Computed values

[HSE06+D3(BJ)] Al2NP in R3m: volume = 15 Å³ per atom
[DFT-HSE06] BaMgCu2P2 in P-3m1, +1% biaxial strain in the (11-20) plane: volume = 19 Å³ per atom
[SevenNet-0 (machine-learned potential)] Mn2Fe2HfZrSi4 in C222 (remark: doubtful: it relaxed to a cell whose proportions differ from the given one's by over 8%): volume = 14 Å³ per atom
[r2SCAN+D3(BJ)] BiInSe3 in R3m: volume = 27 Å³ per atom